DFT results

Zr2FeZn (P4/mmm) by r2SCAN → mean Bader charge (Zr) 1.21 e, mean Bader charge (Fe) -1.31 e, mean Bader charge (Zn) -1.11 e
YCuGa₂ (Cmmm) by r2SCAN → interband ε2 (3 eV) 12, interband ε2 (5 eV) 8.8
C6H16Ag2Br4N2 (P21/c) by r2SCAN+rVV10 → mean electron effective mass 0.73 m_e
K₂CaCeF₈ (I-4m2) by r2SCAN → electrons per atom (filled shells, F 2p) 5.6, band centre from the valence band top (filled shells, F 2p) -1.15 eV
LaNi₄Pt (Cmmm) by r2SCAN → states at the Fermi level per eV per atom of its element (La 5d) 0.24, states at the Fermi level per eV per atom of its element (La 4f) 0.043, states at the Fermi level per eV per atom of its element (Ni 3d) 0.74, states at the Fermi level per eV per atom of its element (Pt 5d) 0.28
Ce₃FeInS₇ (P6₃) by r2SCAN → distance to the next valence band of its spin 0.00 eV, distance to the valence top of the other spin 0.05 eV
CsBaAsSe₄ (P2₁/m) by HSE06 → theoretical least direct gap 1.79 eV, theoretical band gap with spin-orbit coupling 1.79 eV
Hf₂IrGa (P2₁/m) by r2SCAN → mean interband ε2 from 800 to 2500 nm 35
Ga4V2O9 (P-3c1) by r2SCAN+U → largest spin moment within a sphere 1.53 μB, best other order less best altermagnet -5.0 meV per magnetic atom
Ba₃PdAu (Amm2) by r2SCAN → unscreened plasma energy of free electrons 1.75 eV, least unscreened plasma energy over polarisations 1.46 eV, lowest plasmon 8.29 eV, plasmonic quality −ε1/ε2 at 633 nm 0.30, sunlight absorbed by an opaque piece 50 %, daylight through a 10 nm film 50 %
VPtSi (P6₃/mmc) by HSE06 → theoretical band gap 0.0 eV
SrIr₄Si₃ (P4/mmm) by r2SCAN → resistivity times mean free path along worst axis 14.4 ×10⁻¹⁶ Ω m²
double perovskite Ba₂GdRuO₆ by r2SCAN → mean Bader basin volume (Ba) 22.9 Å³, mean Bader basin volume (Gd) 13.6 Å³, mean Bader basin volume (Ru) 9.6 Å³, mean Bader basin volume (O) 13.3 Å³
Ti₂Nb₂Rh (I4/mmm) by r2SCAN → shear modulus 55.1 GPa, Young's modulus 149 GPa, Poisson ratio 0.35, density 7.83 g/cm³, hydrostatic bulk modulus 170 GPa, universal anisotropy index 0.14
Ca₃AlSi₃ (C2/m) by r2SCAN → permittivity at 633 nm (ε1) 11, permittivity at 633 nm (ε2) 13
Nb14WRh (Cmmm) by r2SCAN → states at Fermi level with spin-orbit coupling 0.96 per eV per atom, cohesive energy with spin-orbit coupling 6.44 eV/atom
antifluorite Li₂O by r2SCAN → shear modulus 76.0 GPa, Young's modulus 177 GPa, Poisson ratio 0.16, density 2.08 g/cm³, hydrostatic bulk modulus 87.2 GPa, universal anisotropy index 0.23; vs lab value: Young's modulus = 140 GPa (ceramic), density = 2013 kg/m³, or 2.013 g/cm³ (298 K), bulk modulus = 90 GPa (anti-fluorite)
Li₄PuO₄ (C2/m) by r2SCAN+U → formation energy -2.5 eV/atom
Zr2MoSi2 (P4/mbm) by r2SCAN → nearest neighbours (Si–Si) 2.42 Å, nearest neighbours (Mo–Si) 2.64 Å, nearest neighbours (Zr–Si) 2.67 Å
Nb₂Ni₉Ga (P4/mmm) by r2SCAN → plasma frequency 2.22 eV, rms Fermi velocity 1.83 ×10⁵ m/s, resistivity times mean free path 20.6 ×10⁻¹⁶ Ω m², lowest plasma frequency 1.68 eV, highest plasma frequency 2.44 eV, resistivity times mean free path along best axis 16.5 ×10⁻¹⁶ Ω m²
Y₂FeNi₂ (Immm) by r2SCAN → elastic constant (C44) 23.9 GPa, elastic constant (C55) 20.1 GPa, elastic constant (C66) 61.2 GPa
Sr₃Ge₂P₄ (P2₁/c) by r2SCAN+rVV10 → mean Bader basin volume (Sr) 19.6 Å³, mean Bader basin volume (Ge) 17.5 Å³, mean Bader basin volume (P) 33.2 Å³
Li3AgHg (C2/c) by r2SCAN → interband ε2 (0.5 eV) 64, interband ε2 (0.75 eV) 44, interband ε2 (1 eV) 26, interband ε2 (1.25 eV) 15, interband ε2 (1.5 eV) 10, interband ε2 (2 eV) 8.1
NpRh₃ (Pm-3m) by r2SCAN → electrons per atom (filled shells, Np 6d) 2.8, band centre from the Fermi level (filled shells, Np 6d) -3.21 eV, electrons per atom (filled shells, Np 5f) 3.9, band centre from the Fermi level (filled shells, Np 5f) -1.10 eV, electrons per atom (filled shells, Rh 4d) 8.1, band centre from the Fermi level (filled shells, Rh 4d) -2.65 eV